Simulation summary

The (40-3) facet of Pd5Bi2 intermetallic (C2/m) was studied in r2SCAN, where its surface energy equals 0.91 J/m2. Within r2SCAN, the (11-3) facet of CeHf7O16 (cerium hafnium oxide) (P-1) is found to have a surface energy of 1.15 J/m2.